First-principles data

Formula & System & Method & Remark & Ru 3d5/2 BE (vs. EF, one-point calibration to experiment) [eV] & XPS chemical shift of Ru 3d5/2 from the substrate component [eV] & Ru 3d5/2 initial-state shift vs. the substrate line [eV] & Ru 3d5/2 XPS shift due to final-state effects, measured from the substrate's own peak [eV] \\
\hline
Ru(0001) surface with a 1/4 ML p(2×2) oxygen adlayer in hcp hollow sites & surface Ru atom (bonded to 9 Ru, and to C of the adsorbate; 1.2 Å below the adsorbate-free surface's top heavy atom) beside intact adsorbed (2,4-dimethylpentadienyl)(ethylcyclopentadienyl)ruthenium, adsorbed at a surface density of 0.99 × 10¹⁴ per cm² & r²SCAN ΔSCF on r²SCAN+rVV10 geometries & its lab check passed, but had no case like this & 279.58 & -0.41 & -0.37 & -0.04 \\